Computed values

r²SCAN+rVV10 predicts that Zr₂Co₂SnTe(110) surface (space group No. 115) (no spin) has a surface energy of 2.20 J/m2.
r²SCAN predicts that ScSe2 (space group C2/m) has an energy of formation of -1.58 eV/atom.